Calculated properties

Boltzmann equation in r²SCAN predicts that ThFe4Sb12 (space group No. 204) (temperature: 300) has an average phonon broadening relative to mode frequency at 300 K from the BTE with the r2SCAN functional of 1.10 %. r²SCAN+rVV10 predicts that Dy5S4F7 (space group No. 139) has a V/N of 14.4 A^3/atom. r²SCAN+rVV10 gives HfOS (hafnium oxysulfide) (space group No. 62) a B0 of 121 GPa. r2SCAN gives Ac4SbS3 (space group C2/m) an energy relative to competing phases of 32 meV per atom and a DOS at EF of 0.44 per eV per atom. r2SCAN gives TlBiSe2 (thallium bismuth diselenide) (space group No. 227) a total magnetic moment per atom of 0.00 μB per atom. r2SCAN predicts that cubic barium difluoride has a D_calc of 4.90 g/cm³, an energy relative to competing phases of -848 meV per atom and an atomisation energy per atom of 5.45 eV per atom. When it is measured, the density is 4.884 g/cm³ (cubic, single crystal, 293 K) and the cohesive energy is 5.29 eV per atom (fluorite). r²SCAN+rVV10 predicts that the (41-50) facet of (NO)(PF6) (nitrosyl hexafluorophosphate) (space group No. 146) (remark: perhaps lowered by a distortion) has a γ_surf of 0.16 J m⁻². Boltzmann equation in r²SCAN+U gives Pt2TiO6 (space group Pnnm) an off-diagonal share of the phonon thermal conductivity at 300 K in an r2SCAN+U BTE calculation of 2.19 %, a ratio of maximum to minimum directional lattice thermal conductivity at 300 K from the Boltzmann transport equation with r2SCAN+U of 2.94, a lattice thermal conductivity along the least conductive direction at 300 K (BTE, r2SCAN+U) of 14.06 W/m-K, an average frequency-normalised phonon broadening at 300 K from r2SCAN+U Boltzmann transport calculations of 1.64 % and an average lattice thermal conductivity at 300 K from the Boltzmann transport equation with r2SCAN+U of 24.28 W/m-K. r2SCAN predicts that Co3AlO6 (space group R3) (temperature: 300, grain: 20) has a phonon thermal conductivity κph in the direction where it is highest, from the Boltzmann equation with r2SCAN at 300 K of 66.86 W/m-K, a lattice contribution to the thermal conductivity at 300 K (directional average, single isotope per element, r2SCAN + BTE) of 61.97 W/m-K, a relative weight of four-phonon processes in the scattering of heat-conducting phonons at 300 K (r2SCAN Boltzmann transport) of 1.3 %, a Λ50 at 300 K (phonon BTE, r2SCAN) of 131.9 nm, a κ_lat along the a axis at 300 K from the phonon Boltzmann equation in r2SCAN of 59.45 W/m-K and a component of the lattice thermal conductivity tensor along b at 300 K (DFT-r2SCAN, BTE) of 59.45 W/m-K. r²SCAN+rVV10 predicts that Sc3In3Te4I4 (space group R3m) has a V/N of 35.1 A^3/atom. r2SCAN predicts that Li2SiS3 (space group No. 36) has a D_calc of 1.95 g/cm³, an energy relative to competing phases of -10 meV per atom and an atomisation energy per atom of 3.98 eV per atom. Measurements on it find a density of 1.97 g/cm³ (equilibrium orthorhombic, calculated from lattice parameters). PBEsol, with HSE06's band energies gives 3C-SiC (space group F-43m) (remark: not converged) a hole transport relaxation time τh of 72 fs, a hole mobility along the highest-mobility axis (full matrix elements) of 170 cm²/(V s), a product of the hole mobility and the 3/2 power of the relative DOS effective mass of 810 cm²/(V s) and an ambipolar carrier mobility of 318 cm²/(V s). r²SCAN+rVV10 gives In2Te (112) (space group No. 129) a γ_surf of 0.34 J m⁻². r2SCAN predicts that LiIn5P4Te2 (space group R3m) has a D_calc of 4.76 g/cm³, an energy relative to competing phases of 77 meV per atom, an atomisation energy per atom of 3.07 eV per atom and a DOS at EF of 0.09 per eV per atom. r²SCAN+rVV10 predicts that Cs2NiTe2 (701) (space group No. 58) (non-spin-polarized) has a γ_surf of 0.33 J m⁻². r²SCAN, at 300 K with vibrations predicts that HfTiCoCu (space group No. 216) has a vibrationally corrected r²SCAN volume at 300 K of 15.32 A^3/atom. linear response in r²SCAN predicts that Ti2NbC2N (space group No. 164) (spin-orbit: if heavy) has an electron-phonon coupling constant of 0.59. the Boltzmann equation for a metal (r²SCAN, scaled by Ziman's formula, with PBEsol's spin-orbit correction) gives Pd6AuSb (space group No. 225) (spin-orbit: if heavy) an electron-phonon resistivity at 77 K in the Ziman approximation of 5.06 micro-ohm cm. r2SCAN predicts that Pt4InBiTe2 (space group No. 187) has a total magnetic moment per atom of 0.00 μB per atom. HSE06+D3 gives Sb2Te3 (diantimony tritelluride) (space group No. 166) a calculated band gap of 0.20 eV. Experiment gives Sb2Te3 (R-3m) a band gap of 0.3 eV (rhombohedral). r2SCAN predicts that Ta4CN (100) (space group No. 12) has a vacuum work function of 4.94 eV. a learned potential, on a structure that the potential relaxed and DFT didn't predicts that Zr2TiTe2 (space group No. 139) has a volume after relaxation with a machine-learning interatomic potential instead of DFT of 23.89 A^3/atom, a MLFF formation energy E_form of the MLFF-optimised structure without DFT re-optimisation of -0.766 eV per atom and an energy relative to competing phases from a machine-learning potential, on a geometry optimized with the potential but not with DFT of 91 meV per atom. perturbation theory (r²SCAN) predicts that Si2Te3 (silicon sesquitelluride) (space group No. 5) (temperature: 600, bands: hse06, carriers: electrons, doping: 19) has a high-frequency dielectric constant used as input to AMSET of 7.3. HSEsol gives MgAuInS3 (space group No. 160) a total magnetic moment per atom of 0.00 μB per atom.